Task: estimate the HISS result for N on Ge's site near the interface of pseudomorphic Si0.5Ge0.5 on Si(001) (3.1 Å deep in Si$_{0.5}$Ge$_{0.5}$, measured from interface 1) (remark: one site in one model; shallow levels aren't counted).
Answer: stable charge with the Fermi level at the VBM of Si0.5Ge0.5 1 e and stable charge with the Fermi level at the CBM of Si0.5Ge0.5 -1 e